DFT results

crystal	case	method	remark	Bader charge of W (ground state) [e]	Bader charge of W (with the core hole, counting its charge) [e]	range of the initial-state W 4f7/2 shifts over the like atoms (highest less lowest) [eV]
bare W(110)	surface W atom (bonded to H and 10 W; level with the adsorbate-free surface's top heavy atom; one of 2 alike) beside reacted SiH4 (split into SiH3 (on W) and H (on W)), coverage 0.88 per nm²	r²SCAN on r²SCAN+rVV10 geometries	other products may be lower	0.12	-0.46	0.11